DFT results

Within LAK on r²SCAN geometries, ZnO (space group P6_3mc) doped with 8.8×10²⁰ cm⁻³ of Si replacing 2.08% of the Zn atoms (neutral dopants in a periodic supercell, undoped r2SCAN lattice parameters, without SOC) (remark: not checked against measurements) is found to have a root-mean-square matrix element for electron scattering by dopants, multiplied by the cell volume, at wavevector transfer 0.60 Å⁻¹ and 1.05 eV from the band edge of 30 eV Å³.
3C-SiC (F-43m) with Bi on 6.25% of the C sites (3.0×10²¹ cm⁻³) (periodic array of neutral dopants, at the undoped r2SCAN lattice, no spin-orbit coupling) was studied in TASK on r²SCAN geometries (remark: not checked against measurements), where its root-mean-square matrix element for electron scattering by dopants, multiplied by the cell volume, at wavevector transfer 1.44 Å⁻¹ and 0.00 eV from the band edge equals 190 eV Å³.